Calculated properties

Compound, Case, Functional, Remark, Result
the reaction Ru(CH3C(CH)CHC(CH2)CH3)(EtCp)* → Ru(EtCp)* + CH3C(CH)CHC(CH2)CH3* on Ru(10-15), -, RPBE//rev-vdW-DF2, "no saddle, as the path falls straight to the products", "maximum energy along the proposed reaction path, relative to the adsorbed reactant 1.51 eV"
the reaction Al(C2H5)2Cl* → Al(C2H5)Cl* + C2H5* on Al-terminated Al3Ta(110), -, r²SCAN+rVV10//rev-vdW-DF2, the same calculation in rev-vdW-DF2 missed its lab check; no saddle was found on the path; the top lies below the separated reactants or products, "maximum energy along the proposed reaction path, relative to the adsorbed reactant 0.03 eV; E_max(proposed path) − E(gas-phase reactant) -1.82 eV"
W(CH2)(CH3)5* → W(CH3)5* + CH2* on Si-terminated tetragonal WSi2(112), -, rev-vdW-DF2, "this method missed its lab check; the surface itself rearranges; the barrier may be far too high, as the path may not begin at the reactant's lowest pose; no saddle, as the path falls straight to the products", "maximum energy along the proposed reaction path, relative to the adsorbed reactant 0.32 eV"
dissociation of adsorbed cyclo[CH(SiI)CHCHCHCH] into adsorbed Cp and SiI on Si-terminated IrSi(011) (lattice parameters b < a < c), -, RPBE//rev-vdW-DF2, "no saddle, as the path falls straight to the products; further bonds break past the saddle", "maximum energy along the proposed reaction path, relative to the adsorbed reactant 0.17 eV"
the reaction RhCl2* → RhCl* + Cl* on Si-terminated MnP-type RhSi(011) (axes b < a < c), -, optB88-vdW//rev-vdW-DF2, the same calculation in rev-vdW-DF2 missed its lab check; no saddle was found on the path; the top lies below the separated reactants or products, "maximum energy along the proposed reaction path, relative to the adsorbed reactant -0.05 eV"
AlHI_ad → AlI_ad + H_ad on Al-terminated γ-TiAl (110), -, optB88-vdW//rev-vdW-DF2, "the same calculation in rev-vdW-DF2 missed its lab check; no saddle, as the path falls straight to the products", "maximum energy along the proposed reaction path, relative to the adsorbed reactant 0.10 eV"
splitting of chemisorbed Mo(PF3) into a molybdenum adatom and adsorbed PF3 on Mo(110), -, RPBE//rev-vdW-DF2, "no saddle, as the path falls straight to the products; the top lies below the separated reactants or products", "maximum energy along the proposed reaction path, relative to the adsorbed reactant 0.16 eV"
surface dissociation step AlH3Cl* + * → AlH3* + Cl* on Al/Ni-terminated NiAl(110), -, optB88-vdW//rev-vdW-DF2, the same calculation in rev-vdW-DF2 missed its lab check; no saddle was found on the path; the top lies below the separated reactants or products, "maximum energy along the proposed reaction path, relative to the adsorbed reactant 0.54 eV"
SiH3OC(CF3)(CHC(CF3)(O))(a) → SiH2OC(CF3)(CHC(CF3)(O))(a) + H(a) on rhodium(211), -, optB88-vdW//rev-vdW-DF2, the same calculation in rev-vdW-DF2 missed its lab check; a much lower path may exist; it probably has a faster way to split; no saddle was found on the path; further bonds break past the saddle, "maximum energy along the proposed reaction path, relative to the adsorbed reactant 1.98 eV; E_max(proposed path) − E(gas-phase reactant) -0.54 eV"
splitting of chemisorbed Co(CH2CHCH2) into a cobalt adatom and adsorbed CH2CHCH2 on Co(0001), -, r²SCAN+rVV10//rev-vdW-DF2, "the same calculation in rev-vdW-DF2 missed its lab check; no saddle, as the path falls straight to the products", "maximum energy along the proposed reaction path, relative to the adsorbed reactant 0.33 eV"
the reaction SiI2N(C(CH3)(NCH3))(CH3)* → SiIN(C(CH3)(NCH3))(CH3)* + I* on Si-terminated NiSi2(111), -, optB88-vdW//rev-vdW-DF2, the same calculation in rev-vdW-DF2 missed its lab check; no saddle was found on the path, "maximum energy along the proposed reaction path, relative to the adsorbed reactant 0.00 eV"
the reaction Mo(CH3NCH2)(N(CH3)2)3* → Mo(N(CH3)2)3* + CH3NCH2* on Si-terminated hexagonal MoSi2(10-11), -, rev-vdW-DF2, "this method missed its lab check; no saddle, as the path falls straight to the products", "maximum energy along the proposed reaction path, relative to the adsorbed reactant 0.09 eV"
reaction Ir(C2H4)2(Cp)* → Ir(cyclo[CCHCHCHCH])(C2H4)2* + H* on Ir(211), -, RPBE//rev-vdW-DF2, it probably has a faster way to split; no saddle was found on the path, "maximum energy along the proposed reaction path, relative to the adsorbed reactant 0.47 eV; E_max(proposed path) − E(gas-phase reactant) -0.44 eV"
the reaction MoO2(NH)Cl2* → MoO2(HCl)NCl* on Mo/N-terminated β-Mo2N(001), -, optB88-vdW//rev-vdW-DF2, the same calculation in rev-vdW-DF2 missed its lab check; no saddle was found on the path; the top lies below the separated reactants or products, "maximum energy along the proposed reaction path, relative to the adsorbed reactant 1.25 eV"
Cp ligand loss from Al(CH3CH(CH2)CH3)2(Cp)* to give Al(CH3CH(CH2)CH3)2* and adsorbed Cp on the Al/Rh-terminated (110) surface of RhAl, -, optB88-vdW//rev-vdW-DF2, the same calculation in rev-vdW-DF2 missed its lab check; no saddle was found on the path, "maximum energy along the proposed reaction path, relative to the adsorbed reactant 0.00 eV; E_max(proposed path) − E(gas-phase reactant) -2.47 eV"
elementary step *Hf(NH)Cl3 → *Hf(HCl)NCl2 on the Hf/N-terminated (100) surface of HfN, -, rev-vdW-DF2, "this method missed its lab check; the program warned about an electronic state; probably too high; no saddle, and the path may rise further", "maximum energy along the proposed reaction path, relative to the adsorbed reactant 3.15 eV"
"loss of one Cl atom from adsorbed SiClN(CH3)2 to the surface, forming SiN(CH3)2* and Cl*, on Si-terminated CoSi2(111)", -, rev-vdW-DF2, this method missed its lab check; no saddle was found on the path, "maximum energy along the proposed reaction path, relative to the adsorbed reactant 0.70 eV"
reaction RuO4* → RuO3* + O* on Al-terminated RuAl(100) precovered with 2.8 CH3CH(CH2)CH3 per nm², 1.07 nm² of surface per periodic cell, RPBE//rev-vdW-DF2, "the surface itself rearranges; the layer rearranges into a higher form than its reference, and a lower one may exist; the barrier may be too high, as the path starts above the reactants' lowest state; no saddle, and the path may rise further", "maximum energy along the proposed reaction path, relative to the adsorbed reactant 0.83 eV"
the reaction SiClI* → SiI* + Cl* on Si-terminated C54-TiSi2(111), -, optB88-vdW//rev-vdW-DF2, the same calculation in rev-vdW-DF2 missed its lab check; no saddle was found on the path, "maximum energy along the proposed reaction path, relative to the adsorbed reactant 0.53 eV"
I transfer from adsorbed SiI2N(C(CH3)(NCH(CH3)2))(CH(CH3)2) to the Co/Si-terminated CoSi(100) surface (forming SiIN(C(CH3)(NCH(CH3)2))(CH(CH3)2)* and I*), -, r²SCAN+rVV10//rev-vdW-DF2, "the same calculation in rev-vdW-DF2 missed its lab check; close to its periodic image, so may depend on the cell's size; no saddle, as the path falls straight to the products; the slab's lower magnetic state isn't used", "maximum energy along the proposed reaction path, relative to the adsorbed reactant 0.01 eV"
the reaction CHOH* → COH* + H* on Al/Co-terminated CoAl(110), -, rev-vdW-DF2, "this method missed its lab check; no saddle, as the path falls straight to the products; the top lies below the separated reactants or products", "maximum energy along the proposed reaction path, relative to the adsorbed reactant -0.08 eV"
Al(CH3)3Cl(a) → Al(CH3)3(a) + Cl(a) on the Al-terminated (001) face of θ-CuAl2, -, r²SCAN+rVV10//rev-vdW-DF2, "the same calculation in rev-vdW-DF2 missed its lab check; no saddle, as the path falls straight to the products", "maximum energy along the proposed reaction path, relative to the adsorbed reactant 0.10 eV"
surface dissociation step Ti(NH)I2* + * → Ti(NH)I* + I* on N/Ti-terminated TiN(100), -, rev-vdW-DF2, this method missed its lab check; no saddle was found on the path, "maximum energy along the proposed reaction path, relative to the adsorbed reactant 0.88 eV"
the reaction Ta(NH)Cl3* → Ta(HCl)NCl2* on N-terminated ε-TaN(10-11), -, optB88-vdW//rev-vdW-DF2, "the same calculation in rev-vdW-DF2 missed its lab check; no saddle, and the path may rise further", "maximum energy along the proposed reaction path, relative to the adsorbed reactant 1.87 eV"
SiHCH3(a) → SiCH3(a) + H(a) on the Ni(111) facet, -, rev-vdW-DF2, "this method missed its lab check; a stray imaginary mode, so a lower structure may lie near; no saddle was found on the path", "maximum energy along the proposed reaction path, relative to the adsorbed reactant 0.00 eV"
bond scission of adsorbed Al(C2H5)(CH3) that gives Al(C2H5)* and CH3* on the Al-terminated (110) surface of Al3Ti, -, rev-vdW-DF2, "this method missed its lab check; no saddle, as the path falls straight to the products; the top lies below the separated reactants or products", "maximum energy along the proposed reaction path, relative to the adsorbed reactant 0.04 eV"